Within HSE06, In4P2AsSb (space group Pm) (+1.5% uniaxial strain along [001]) (remark: doubtful: the step to a band edge, which was taken from another method's bands, may not hold here) is found to have a calculated bandgap of 0.00 eV.
Within LAK, Zr2HfO6 (space group P-3m1) (on the lattice of Zr2TiO6) is found to have a hole effective mass mh* harmonically averaged over directions of 0.710 m_e.
BaCdAsF (space group P4/nmm, tetragonal) (cell parameters taken from BaCdSbF) was studied in PBEsol, where its average nearest-neighbour interatomic distance equals 2.759 angstrom and its mean distance d_avg of the 4 nearest atoms from the As site equals 2.816 angstrom.
Li2CuSb (space group F-43m, cubic) (+2% (001) biaxial strain) was studied in revPBE, where its V/N equals 16.8 Å³ per atom.
Within PBE+D3(BJ), Sb2SSeTe (space group R3m) (-0.75% biaxial strain in the (0001) plane) is found to have a strain perpendicular to the (0001) plane of 0.820 %.
Hf2ZrVO8 (space group Cmmm) (-1.2% biaxial strain in the (001) plane) was studied in HSE06, where its total magnetic moment per atom equals 0.08 μ_B/atom.
AgBiO2 (space group P4mm, tetragonal) (external pressure of 3 GPa) was studied in PBE, where its V/N equals 15.5 Å³ per atom.
Within MACE-MPA-0+D3(BJ) (machine-learned potential), Sc5GaN6 (space group P4/mmm, tetragonal) (+1% (001) biaxial strain) is found to have a strain energy Es of 2.742 meV per atom and a mean biaxial stress (tension positive) of 3.897 GPa.
Within PBEsol, K3Ta2NbO9 (space group P4/mmm) (+2% biaxial strain in the (110) plane) is found to have a calculated direct band gap of 2.080 eV.
AuReO4 (space group I4_1/a, tetragonal) was studied in PBE (remark: without LO-TO splitting), where its maximum zone-center phonon frequency (no LO-TO splitting) equals 913 cm⁻¹.
Within WC, TiTaO4 (space group R-3m, rhombohedral) is found to have an electronic DOS in a window of about ±0.2 eV centered on the Fermi energy of 0.692 states/eV per atom, a spin polarization around the Fermi energy of 89.97 % and a maximum local spin moment of 0.700 μB.
Within PET-OMat-S (machine-learned potential), MgCu4Sn-type MgGdNi4 is found to have an E_f of -0.37 eV per atom.
IrRu (space group P4/mmm, tetragonal) (cell parameters taken from IrMn) was studied in PW91, where its electronic DOS in a window of about ±0.4 eV centered on the Fermi energy equals 0.903 states/eV per atom.
NiPtAg2Cu4 (space group P4/mmm, tetragonal) was studied in PBEsol, where its V/N equals 13.0 Å³ per atom.
Within r2SCAN, In2AlAs2Sb (space group P3m1, trigonal) (external pressure of 3 GPa) (remark: without LO-TO splitting) is found to have a maximum zone-center phonon frequency (no LO-TO splitting) of 335 cm⁻¹.
LaGaGe (space group P-6m2, hexagonal) was studied in PET-OMat-S (machine-learned potential), where its V/N equals 23.6 Å³ per atom.